Simulation summary

Q: What does LAK on r2SCAN geometries give for a Zn atom (neighbours O at 1.95, 1.98, 1.99 and 2.09 Å; nearest metal Zn at 2.81 Å; 2.42 Å from the defect) at interstitial H (charge +1; as a hydroxyl; nearest metals Zn at 2.4 Å, Zn at 2.5 Å, Zn at 2.5 Å, Zn at 2.6 Å and Zn at 2.6 Å) in amorphous Ga-Zn-O with Ga:Zn = 1:5 (remark: such values missed their lab check; a learned potential made the glass)?
A: The ⁶⁷Zn quadrupole coupling constant (C_Q) is 23.6 MHz and the quadrupolar asymmetry parameter ηQ is 0.50.

Q: What does LAK on r2SCAN geometries give for a Zn atom (bonded to 4 O at 1.88 to 2.02 Å) in amorphous In-Zn-O with In:Zn = 1:5 (defect-free, melt-quenched sample 4) (remark: such values missed their lab check; a learned potential made the glass)?
A: The ⁶⁷Zn quadrupole coupling constant (C_Q) is -23.1 MHz.

Task: estimate the DFT-r2SCAN result for a Zn atom (bonded to 3 O; to 4 O without the defect; 3.63 Å from the defect) at interstitial H (charge -1; as a hydroxyl; nearest metals Zn at 2.5 Å, Zn at 2.6 Å, Ga at 2.7 Å, Zn at 2.7 Å and Ga at 2.7 Å) in amorphous Ga-Zn-O with Ga:Zn = 1:2 (remark: such values missed their lab check; a learned potential made the glass; metals trap two of the electrons, and in HSE06 such forms are almost never as stable as charge +1; includes a lasting rearrangement of the glass; the sign means little, as η is near 1).
Answer: ⁶⁷Zn quadrupole coupling constant (C_Q) 38.6 MHz and quadrupolar asymmetry parameter ηQ 0.90

Q: What does DFT-r2SCAN give for a Zn atom (bonded to 4 O; 3.08 Å from the defect) at interstitial H (charge +1; as a hydroxyl; nearest metals In at 2.5 Å, Zn at 2.5 Å, Zn at 2.5 Å, Ga at 2.8 Å and Zn at 3.1 Å) in amorphous InGaZnO4 (remark: such values missed their lab check; a learned potential made the glass)?
A: The ⁶⁷Zn quadrupole coupling constant (C_Q) is -18.3 MHz and the quadrupolar asymmetry parameter ηQ is 0.89.